Simulation summary

Within hybrid DFT (HSE06), H_i point defect near the interface of a-ZrO2 on a-Al2O3 (z = 1.9 Å into a-ZrO2 (z = 0 at interface 2), nearest bonded atoms 1 O at q = +1 and 2 Zr at q = -1) (remark: one site in one model; shallow levels aren't counted) is found to have a stable defect charge at EF − EV = 0, with EV that of a-ZrO2 of 1 e and a q at EF = E_CBM of amorphous ZrO2 of -1 e.